First-principles data

Al-terminated θ-CuAl2(110) with 8.0 C atoms per nm², deposited at random and annealed, mean of 2 samples, cut with its top layer 1.35 Å above the next (Al) layer, termination variant 1, 163 Å² surface cell | r²SCAN | average interfacial Al-C bond length (added atoms to substrate): 2.05 Å | average interfacial Cu-C bond length (added atoms to substrate): 2.30 Å